Computed values

r2SCAN ΔSCF run on a-InGaZnO₄ at a low density of 5.53 g/cm³, nearest metal to an H on metal at an O vacancy holding one H (charge +1) (remark: not checked against measurements; a learned potential made the glass; without the cell's charged background, about 0.2 eV higher per unit of positive charge; some sites include a lasting rearrangement of the glass) finished: core-level Ga 2p binding-energy shift (relative to its element's mean in the defect-free film, mean over 14 sites where that is Ga) = 0.20 eV, core-level Ga 2p binding-energy shift (relative to its element's mean in the defect-free film, lowest of 14 sites where that is Ga) = -0.35 eV, core-level Ga 2p binding-energy shift (relative to its element's mean in the defect-free film, highest of 14 sites where that is Ga) = 0.86 eV, core-level Ga 2p binding-energy shift (relative to its element's mean in the defect-free film, mean over the 11 sites where it's bonded to 3 O and 1 H) = 0.22 eV, core-level Ga 2p binding-energy shift (relative to its element's mean in the defect-free film, mean over the 3 sites where it's bonded to 4 O and 1 H) = 0.15 eV, core-level Zn 2p binding-energy shift (relative to its element's mean in the defect-free film, mean over 4 sites where that is Zn) = 0.62 eV